near-interface oxygen vacancy in a-La2O3/a-SiO2, 4.9 Å deep in the a-La2O3 layer measured from interface 1, bonded to 4 La; HSE06 (remark: one site in one model; the glass itself may hold the carrier; includes a wider rearrangement of the stack; not converged with the cell's size; a lower structure may be missing; this method missed its lab check); (+2/+1) charge transition level above the a-La2O3 VBM: 3.75 eV; (+2/+1) charge transition level below the CBM of amorphous La2O3: 0.98 eV; (+2/+1) charge transition level above the a-SiO2 VBM: 5.89 eV; (+2/+1) charge transition level below the CBM of amorphous SiO2: 1.59 eV
monoclinic O2Zr, hydrogen-on-oxygen substitution, -1 charged defect at the triply coordinated oxygen position; HSE06; H self-force constant along the softest principal axis: 1.2 eV/Å²; H self-force constant in the principal direction of intermediate stiffness: 4.8 eV/Å²; largest eigenvalue of the on-site force-constant matrix of H: 7.6 eV/Å²
monoclinic HfO2 in P21/c, Sr on Hf's site next to Ti on Hf's site, charge -1, spin 1/2, about C1 symmetry, nucleus: Sr with 7 O at 2.27 to 2.55 Å, part of the defect, 4.45 Å from the atom with the most spin; r²SCAN on HSE06 geometries (remark: this charge is never the stable one); site spin magnetisation (Voronoi-cell integration): 0.008 electrons
I-covered RuAl(110) surface with Al/Ru termination (atomic I adlayer), surface cell area 1.01 nm²; r²SCAN+rVV10//rev-vdW-DF2 (remark: not checked against measurements; the slab's lower magnetic state isn't used); average formation energy per adsorbate with respect to I2 gas, 6.9 adsorbates/nm²: -2.03 eV; average formation energy per adsorbate with respect to I2 gas, 7.9 adsorbates/nm²: -1.91 eV; average formation energy per adsorbate with respect to I2 gas, 8.9 adsorbates/nm²: -1.56 eV